Simulation summary

DFT-PBEsol gives the Σ55 (9-52)[11-2] symmetric tilt grain boundary in bcc Ta (remark: not checked against measurements; may depend on the cell's size) a work of separation, W_sep of 4.35 J/m2.
HSE06 on r²SCAN geometries predicts that an In atom (bonded to 4 O; 3.60 Å from the defect) at an O vacancy (charge 0; the missing O was bonded to 1 Ga and 2 Zn; nearest metals Ga at 1.6 Å, Zn at 1.7 Å, Zn at 1.7 Å, Zn at 3.0 Å and Zn at 3.2 Å) in amorphous In-Ga-Zn oxide (In:Ga:Zn = 5:1:3) (remark: such values missed their lab check, which had only other elements; a learned potential made the glass) has a ¹¹⁵In NQCC (C_Q) of -307 MHz.
rev-vdW-DF2 gives indium incorporated at one Al lattice site 1.1 Å beneath the Al3Ta(110) surface (Al-terminated) a height h of In above the top atoms of the bare surface of -0.75 Å, an off-site displacement of In of 0.31 Å, a nearest-neighbor In–Al distance of 2.74 Å, a nearest-neighbor In–Ta distance of 2.80 Å, a partial charge on In from Bader analysis of -0.68 e and a largest host-lattice atomic displacement u_max of 0.11 Å.
RPBE on rescaled r²SCAN geometries predicts that a free-standing 1.14 nm thick (001) film of TaP in I41md (8 atomic layers, unlike faces with the top one Ta-terminated, 300 K, current along the less conductive in-plane <100> axis) (remark: not checked against measurements; functionals differ widely on its moments) has a ballistic conductance per unit width for a Fermi level shift of -0.2 eV of 6.26 G₀/nm, a ballistic conductance per unit width for a Fermi level shift of -0.1 eV of 6.04 G₀/nm, a ballistic conductance per unit width for a Fermi level shift of +0.1 eV of 5.34 G₀/nm and a ballistic conductance per unit width for a Fermi level shift of +0.2 eV of 4.33 G₀/nm.
HSE06 on r²SCAN geometries gives an O atom (bonded to 1 Ga and 2 Zn; 2.82 Å from the defect) at an O vacancy (charge +2; the missing O was bonded to 1 Ga and 3 Zn; nearest metals Zn at 2.1 Å, Zn at 2.4 Å, Ga at 2.5 Å, Ga at 2.9 Å and Zn at 3.2 Å) in amorphous InGaZnO_x (In/Ga/Zn molar ratio 1/3/6) (remark: such values missed their lab check; a learned potential made the glass; the structure isn't a minimum in HSE06; includes a lasting rearrangement of the glass) a NQCC C_Q for ¹⁷O of 6.01 MHz.
harmonic transition-state theory on optB88-vdW//rev-vdW-DF2 predicts that OSiO* -> SiO* + O* on PtSi(011) with Si termination, in the b < a < c setting (remark: the same calculation in rev-vdW-DF2 missed its lab check on barriers) has a log10 kf(200 °C) in s⁻¹ of -4.6, a log10 kf(300 °C) in s⁻¹ of -1.5 and a log10 kf(400 °C) in s⁻¹ of 0.6.
transition-state theory on rev-vdW-DF2//r²SCAN+rVV10 predicts that the etch step (*Si)2(*SiH)GeH + H2O(g) → (*Si)(*SiH)GeH(OH) + *SiH (H2O breaking the Ge-Si back bond) on Si0.5Ge0.5(100)-(2×1), with one H on each dimer atom (1.22 nm² cell, Ge site starting with one 1.54 Å bond to H and 2.40, 2.41 and 2.44 Å bonds to Si) (remark: r2SCAN+rVV10 missed its lab check on barriers; one random arrangement of the alloy) has a common logarithm of the reaction frequency per free site in s⁻¹ at 25 °C, gas supplied at 1 Torr of -22.8, a common logarithm of the reaction frequency per free site in s⁻¹ at 250 °C, gas supplied at 1 Torr of -12.0, a common logarithm of the reaction frequency per free site in s⁻¹ at 600 °C, gas supplied at 1 Torr of -6.2, a lg(k/s⁻¹) at 25 °C, reactant already adsorbed of -16.1 and a lg(k/s⁻¹) at 250 °C, reactant already adsorbed of -4.4.
r²SCAN-D4//ωB97X-D3(BJ) gives the gas-phase dissociative ionization e⁻ + Ta(NtBu)(NH2) → Ta(NH2)⁺ + NtBu + 2 e⁻ (remark: not checked against measurements; a ground state's spin is unsure) a 0 K thermochemical threshold energy of 12.54 eV.
RPBE//r²SCAN+rVV10 predicts that the reaction SiH3Cl(g) → SiH2Cl* + H* (dissociative adsorption) at facing atoms of two dimer rows (bare Si and bare Si) on clean Si(001)-2×1 (2.36 nm² cell) (remark: not checked against measurements) has an energy change on reactant adsorption (adsorbed minus separated) of 0.18 eV and a reaction energy relative to the separated reactants of -1.09 eV.
scalar-relativistic PBE0 gives an isolated neutral Ti–I atom pair (spin-polarized (unrestricted), lowest state found) (remark: unlike r2SCAN's) a N↑ − N↓ at 1 Å separation of 1 and a N↑ − N↓ at 1.3 Å separation of 3.
r²SCAN + Landauer transport gives a Σ5 (001) coincidence-site-lattice twist boundary decorated with tungsten in body-centred cubic molybdenum (on Mo sites, solute coverage 1.01 atoms/nm²) (remark: this method missed its lab check on pure metals' clean boundaries; the solute hardly binds there; the solute's site lies off the boundary plane; may not be converged) a solute-induced increase in specific grain boundary resistance of 0.010 fΩ m², an ASR (area-specific resistance) of 1.12 fΩ m², a mean reflection coefficient for electrons of 58.1 % and an area-normalized Landauer conductance of 0.5180 ×10¹⁵ S/m².
HSE06 on r²SCAN geometries gives an In atom (neighbours O at 2.07, 2.10, 2.12, 2.21 and 2.27 Å; nearest metal Zn at 2.98 Å; 4.36 Å from the defect) at interstitial H (charge 0; as H on metal; nearest metals Zn at 1.7 Å, Zn at 1.8 Å, Zn at 2.9 Å, Zn at 3.2 Å and Zn at 3.2 Å) in a-In-Zn-O (cation ratio In:Zn = 1:5) (remark: a learned potential made the glass; this form is never the stable one in HSE06) an integrated s spin density within the atom's PAW sphere of -0.001 electrons, a p spin population ρp inside the atom's PAW sphere of 0.000 electrons and a l = 2 spin population in the atom's PAW augmentation sphere of 0.001 electrons.